Crystal; Symmetry; Theory; V/N [Å3/atom]
TiMoC2; R3m; HSE06; 10